Task: estimate the r2SCAN meta-GGA result for interstitial hydrogen at the commensurate interface between C54-phase TiSi$_2$(001) and nitrogen-terminated TiN(111) (one solute atom per 1.38 nm², matched at 7:19 surface cells, rotated by 4.2°, TiN strained by -3.1% and -3.6%, with a the shortest axis and c the longest) (remark: not checked against measurements; an idealized interface, with no sites tried inside the TiN; the fracture surfaces are metastable; the host has moments that may be an artifact; the conductor would break within itself first).
Answer: free-surface segregation energy from an interstitial site in bulk TiSi2 (negative if bound) (solute on the TiSi2 fracture surface) -1.71 eV